Simulation summary

Within HSE06+D3, RhPCl2 (P3m1, No. 156) is found to have a calculated direct band gap of 3.442 eV.
Within LDA, Cd5S2Se3(1 0 0) surface (C2, No. 5) (9.5 Å thick layer) is found to have a calculated direct band gap of 0.845 eV.